Calculated properties

| compound | case | functional | remark | result |
|---|---|---|---|---|
| pair of neutral Ne and Bi atoms in vacuum | unrestricted formalism, lowest electronic state obtained | scalar-relativistic ωB97M-V | unlike r2SCAN's | net number of unpaired spins (2 Å apart) 1 |
| an isolated pair of neutral Kr and Cs atoms | lowest electronic state found, spin-unrestricted | scalar-relativistic Hartree-Fock | unlike r2SCAN's | net number of unpaired spins (0.5 Å apart) 5; net number of unpaired spins (1 Å apart) 3; net number of unpaired spins (1.4 Å apart) 3 |
| pair of neutral Cu and Xe atoms in vacuum | unrestricted formalism, lowest electronic state obtained | scalar-relativistic r²SCAN | - | net number of unpaired spins (2.2 Å apart) 1; net number of unpaired spins (2.4 Å apart) 1; net number of unpaired spins (2.6 Å apart) 1 |
| pair of neutral Mg and Ba atoms in vacuum | unrestricted formalism, lowest electronic state obtained | scalar-relativistic r²SCAN | - | net number of unpaired spins (0.5 Å apart) 2; net number of unpaired spins (0.6 Å apart) 2; net number of unpaired spins (0.8 Å apart) 4; net number of unpaired spins (0.9 Å apart) 4; net number of unpaired spins (1 Å apart) 4; net number of unpaired spins (1.2 Å apart) 2 |
| pair of neutral C and Al atoms in vacuum | unrestricted formalism, lowest electronic state obtained | scalar-relativistic r²SCAN | - | net number of unpaired spins (0.7 Å apart) 1; net number of unpaired spins (0.8 Å apart) 1; net number of unpaired spins (0.9 Å apart) 1; net number of unpaired spins (1 Å apart) 1; net number of unpaired spins (1.1 Å apart) 1; net number of unpaired spins (1.2 Å apart) 1 |
| an isolated pair of neutral Al and W atoms | lowest electronic state found, spin-unrestricted | scalar-relativistic r²SCAN | - | net number of unpaired spins (0.25 Å apart) 1; net number of unpaired spins (0.3 Å apart) 1; net number of unpaired spins (0.35 Å apart) 1; net number of unpaired spins (0.4 Å apart) 1; net number of unpaired spins (0.45 Å apart) 1; net number of unpaired spins (0.6 Å apart) 1 |
| pair of neutral B and O atoms in vacuum | unrestricted formalism, lowest electronic state obtained | scalar-relativistic r²SCAN | - | net number of unpaired spins (0.25 Å apart) 1; net number of unpaired spins (0.3 Å apart) 1; net number of unpaired spins (0.35 Å apart) 1; net number of unpaired spins (0.4 Å apart) 1; net number of unpaired spins (0.45 Å apart) 1; net number of unpaired spins (0.5 Å apart) 1 |
| pair of neutral V and Cd atoms in vacuum | unrestricted formalism, lowest electronic state obtained | scalar-relativistic Hartree-Fock | unlike r2SCAN's | net number of unpaired spins (0.25 Å apart) 3; net number of unpaired spins (0.6 Å apart) 3; net number of unpaired spins (1.2 Å apart) 5 |